r2SCAN run on F₄MgSr [P2₁/c] finished: computed smallest valence-to-conduction band separation at the same k-point = 7.68 eV
r2SCAN+rVV10 run on AgCl₆Tl₂Y [P2₁/c] finished: computed smallest direct gap including spin–orbit coupling (SOC) = 3.70 eV